Within r²SCAN, CoRbCs2F6 [Fm-3m, cubic] is found to have a formation energy of -2.77 eV/atom.
AuTl3Se2 [R-3c, rhombohedral] was studied in r2SCAN+rVV10, where its volume equals 31.2 Å³/atom.
Within r2SCAN+U+rVV10, WCo2Cl7 [P2/c, monoclinic] is found to have a formation energy of -1.03 eV/atom.
Within r²SCAN, Hg2Cu9S7 [C2, monoclinic] is found to have a volume of 17.3 Å³/atom.